Calculated properties

- Si0.5Ge0.5(100)-(2×1), with one Cl on each dimer atom, one impact of a neutral 25 eV Xe atom, incident along the normal, on a line that passes 0.53 Å from Cl 2.0 Å above the top and 1.22 Å from Ge at the top, slab at 0 K, at the moment of the greatest force on the projectile: RPBE on r2SCAN geometries (remark: not checked against measurements; one trajectory, not a mean) potential energy (relative to the slab at rest and the projectile far away) 9.29 eV